Calculated properties

ordered In<sub>0.4</sub>Ga<sub>0.6</sub>As<sub>0.2</sub>Sb<sub>0.8</sub> (Imm2, #44) by rev-vdW-DF2 -> theoretical energy separation between the highest filled and lowest empty states 0.000 eV
Si (Ia-3), Bi substituting for Si, 3.12% Bi by GFN1-xTB (tight binding) -> theoretical energy separation between the highest filled and lowest empty states 0.000 eV
In<sub>5</sub>AlAs<sub>4</sub>Sb<sub>2</sub> (P1, #1), neutral V<sub>As</sub> defect (site 4 of 4), 24-atom cell by r2SCAN+SOC -> theoretical energy separation between the highest filled and lowest empty states 0.000 eV
RuSeTe (P213), neutral Te vacancy, 24-atom cell by PBEsol -> theoretical energy separation between the highest filled and lowest empty states 0.000 eV
In<sub>5</sub>AlAs<sub>2</sub>Sb<sub>4</sub> (Pm, #6), Hf<sub>In</sub> defect (site 1 of 5), 1 in 10 by SCAN+rVV10 (remark: doubtful: the moment doesn't fit the electron count, so bands are partly filled on this k-mesh) -> theoretical energy separation between the highest filled and lowest empty states 0.000 eV
B7P2As3Sb2 (R3m), C substituting for B (next to 1 As and 3 P), 1 in 28 by HSE06 -> theoretical energy separation between the highest filled and lowest empty states 0.000 eV
Ga<sub>6</sub>P<sub>2</sub>As<sub>3</sub>Sb (Pmm2, #25), neutral V<sub>As</sub> defect (site 2 of 2), 24-atom cell by r2SCAN+SOC -> theoretical energy separation between the highest filled and lowest empty states 0.000 eV
ZnIn<sub>2</sub>VO<sub>6</sub> (P1, #1) by HISS -> theoretical energy separation between the highest filled and lowest empty states 4.061 eV, maximum site-projected spin moment 0.828 μ_B
NbRhCuIn (F-43m), V substituting for Nb, 1 in 8 by HISS -> theoretical energy separation between the highest filled and lowest empty states 0.197 eV
ReSTe (I-4m2, #119), Pt<sub>Re</sub> defect, 1 in 8 by r2SCAN+rVV10 -> theoretical energy separation between the highest filled and lowest empty states 0.000 eV
Ga<sub>6</sub>PSb<sub>5</sub> (P3m1, #156) by HSE06 -> theoretical energy separation between the highest filled and lowest empty states 0.078 eV
MgV<sub>2</sub>HfO<sub>6</sub> (R3, #146) by PBE0-1/3 -> theoretical energy separation between the highest filled and lowest empty states 4.405 eV, maximum site-projected spin moment 1.677 μ_B
epsilon-InSe (P-6m2), Sn substituting for Se (site 1 of 2), 1 in 16 by HSE06+D3(BJ) -> theoretical energy separation between the highest filled and lowest empty states 0.000 eV
HfZrTiPd<sub>2</sub>Ni<sub>2</sub>As<sub>4</sub> (Pm, #6), Sb<sub>As</sub> defect (8-fold site), 1 in 16 by PBEsol -> theoretical energy separation between the highest filled and lowest empty states 0.000 eV
Bi<sub>4</sub>Sb<sub>2</sub>Se<sub>3</sub>Te<sub>6</sub> (P3m1, #156), Cl<sub>Se</sub> defect (site 3 of 3), 1 in 9 by vdW-DF3-opt1 -> theoretical energy separation between the highest filled and lowest empty states 0.000 eV
B4 ZnO, Au<sub>Zn</sub> defect, 1 in 18 by HSE06 -> theoretical energy separation between the highest filled and lowest empty states 1.214 eV, total spin magnetic moment of the cell 1 μ_B, maximum site-projected spin moment 0.369 μ_B
MgVO<sub>3</sub> (Cmcm, #63), Ti<sub>V</sub> defect, 1 in 6 by HSE06 -> theoretical energy separation between the highest filled and lowest empty states 4.004 eV, total spin magnetic moment of the cell 5 μ_B, maximum site-projected spin moment 0.794 μ_B
MgCd<sub>2</sub>Zn<sub>3</sub>Te<sub>6</sub> (Pmm2, #25), neutral V<sub>Zn</sub> defect (site 2 of 3), 24-atom cell by r²SCAN -> theoretical energy separation between the highest filled and lowest empty states 0.000 eV
Na<sub>2</sub>MnGeO<sub>4</sub> (Pc, #7), neutral V<sub>Mn</sub> defect, 32-atom cell by DD-RSH-CAM -> theoretical energy separation between the highest filled and lowest empty states 4.851 eV, total spin magnetic moment of the cell 13 μ_B, maximum site-projected spin moment 4.373 μ_B
MnBi<sub>2</sub>GeS<sub>6</sub> (R3, #146), neutral V<sub>Bi</sub> defect (site 1 of 2), 30-atom cell by HISS (remark: not the ground state; doubtful: the moment doesn't fit the electron count, so bands are partly filled on this k-mesh) -> theoretical energy separation between the highest filled and lowest empty states 0.000 eV, total spin magnetic moment of the cell 11.5 μ_B, maximum site-projected spin moment 4.489 μ_B
ScAgSnS<sub>4</sub> (Imma, #74), Ge<sub>Sn</sub> defect, 1 in 4 by HSE06 -> theoretical energy separation between the highest filled and lowest empty states 0.770 eV
In8P4As3Sb (P3m1), neutral Sb-on-P antisite (site 3 of 4), 48-atom cell by PBEsol -> theoretical energy separation between the highest filled and lowest empty states 0.000 eV
Sr<sub>3</sub>Bi<sub>2</sub> (R-3c, #167), neutral H<sub>i</sub> defect, 30-atom cell by DSH -> theoretical energy separation between the highest filled and lowest empty states 0.717 eV, total spin magnetic moment of the cell 1 μ_B, maximum site-projected spin moment 0.327 μ_B
ordered MoS<sub>0.25</sub>Se<sub>0.25</sub>Te<sub>1.5</sub> (Cm, #8), neutral Te<sub>Mo</sub> defect (site 3 of 4), 24-atom cell by LDA -> theoretical energy separation between the highest filled and lowest empty states 0.000 eV
antiperovskite Y<sub>3</sub>AlC, Zn<sub>Al</sub> defect, 1 in 8 by HSE06 (remark: doubtful: the moment doesn't fit the electron count, so bands are partly filled on this k-mesh) -> theoretical energy separation between the highest filled and lowest empty states 0.000 eV, total spin magnetic moment of the cell 1.49 μ_B, maximum site-projected spin moment 0.224 μ_B
BaH2I2O7 (C2/c), As substituting for O (site 4 of 4), 1 in 14 by DD-RSH-CAM -> theoretical energy separation between the highest filled and lowest empty states 2.931 eV, total spin magnetic moment of the cell 1 μ_B, maximum site-projected spin moment 0.376 μ_B
RbGaBiH (P3m1, #156) by PBEsol -> theoretical energy separation between the highest filled and lowest empty states 0.000 eV
SbTe (P-3m1, #164) by HSE06+D3(BJ) -> theoretical energy separation between the highest filled and lowest empty states 0.038 eV
Ga<sub>4</sub>BAs<sub>3</sub>Sb<sub>2</sub> (R3m, #160), neutral B<sub>Ga</sub> defect (site 1 of 4), 40-atom cell by HSE06 -> theoretical energy separation between the highest filled and lowest empty states 0.196 eV
ordered InP<sub>0.625</sub>Sb<sub>0.375</sub> (Cm, #8) by HSE06 -> theoretical energy separation between the highest filled and lowest empty states 0.030 eV
ordered NbAs<sub>0.375</sub>P<sub>0.625</sub> (Amm2, #38), Si<sub>P</sub> defect (site 4 of 4), 1 in 10 by mBEEF -> theoretical energy separation between the highest filled and lowest empty states 0.000 eV
TlTaF<sub>6</sub> (R-3, #148), Zn<sub>Tl</sub> defect, 1 in 4 by RS-DDH -> theoretical energy separation between the highest filled and lowest empty states 4.197 eV, total spin magnetic moment of the cell 1 μ_B, maximum site-projected spin moment 0.432 μ_B